Computed values

compound  space group  method  result
vanadium(III) chloride  R-3, rhombohedral  SCAN  spin contribution to the V magnetic moment 1.72 μ_B
NaSi3BO8  P-1  DFT (PBEsol)  effective isotropic shear modulus μ 45.7 GPa; isotropic Young's modulus 112 GPa; ν (polycrystalline) 0.228; elastic modulus C<sub>11</sub> 210 GPa; elastic modulus C<sub>12</sub> 10.7 GPa; elastic modulus C<sub>13</sub> 47.1 GPa